Calculated properties

Crystal & Functional & Remark & Distance to the nearest Mo atom (at the step's foot) [Å] & Bader charge (at the step's foot) [e] & Magnitude of its Hirshfeld spin moment (at the step's foot) [μB] \\
\hline
single Mo adatom at a close-packed step on Mo(110) with In in every other edge site & r2SCAN+rVV10 & the adatom is metastable, as it's lower once it enters or rearranges the surface; the slab's magnetism may be an artefact; the added element's arrangement is assumed & 2.37 & -0.10 & 0.01 \\